Simulation summary

Sn₂Ge₃SeTe₄ in Imm2, (100) slab, 8.4 Å slab
functional: MS0
ionization potential: 4.4 eV